Calculated properties

The (010) surface plane of InMg2Ca8 [Imm2, no. 44] (8.8 Å thick film) was studied in HSE03, where its density of states within about 0.2 eV of the Fermi level equals 0.750 states/eV per atom.

Within DFT (PBEsol), VWO5 [P1] is found to have a volume of 13 Å³ per atom.